{"formula": "GaAl2In9Te3Se9", "sg": "P31m", "xc": "PBE+D3(BJ)", "ΔE_mix vs. P3m1 In3GaTeSe3 and P3m1 In3AlTeSe3 [meV/atom]": -1.732}